Calculated properties

formula & space group & system & functional & remark & result \\
\hline
Rb$_2$LaYO$_4$ & P2/m, No. 10 & - & PBEsol & - & cell volume per atom 18.0 Å³/atom \\
BaSrPtSi & R3m, No. 160 & on the lattice of BaSrPtGe & PBEsol & - & ρ(300 K) 59.4 μΩ·cm \\
hexagonal LiO & - & - & LDA & - & lowest optical-branch frequency at the BZ center (negative for an imaginary mode) 136.6 cm-1; average ε$_∞$ 3.186; long-wavelength index of refraction (isotropic average) 1.785; refractive index difference n$_e$ − n$_o$ 0.354 \\
TiGeSi & F222, No. 22 & - & AM05 & - & calculated VBM–CBM gap 0.00 eV \\
BeCu2SiTe4 & I-4 & - & r2SCAN & - & CBM effective mass 0.24 m_e \\
SrLa$_3$Al$_8$ & P3m1, No. 156 & - & PBEsol & - & ρ(300 K) 66.1 μΩ·cm \\
CoCu & Amm2, No. 38 & - & PBEsol & - & Debye temperature from elastic wave velocities 416.1 K \\
LiCdBiF$_6$ & P3, No. 143 & - & PBEsol & without LO-TO splitting & highest phonon wavenumber at q = 0 (without LO–TO splitting) 415 cm-1 \\
Co$_5$Ti & Amm2, No. 38 & - & BLYP & - & total magnetic moment per atom 0.81 μ_B/atom \\
BaLiP & P63/mmc & - & HSE06 & - & calculated VBM–CBM gap 1.68 eV \\
KYF$_4$ & P4/mmm, No. 123 & - & PBEsol & - & CBM effective mass 0.65 m_e \\
InAlGa2PSb3 & Cm, no. 8 & - & PBEsol & - & aggregate compressional wave velocity V$_P$ 4.316 km s⁻¹; shear sound speed (polycrystalline) 2.417 km s⁻¹; Debye temperature from elastic wave velocities 264.5 K; electronic DOS in a window of about ±0.4 eV centered on the Fermi energy 0.063 states/eV per atom \\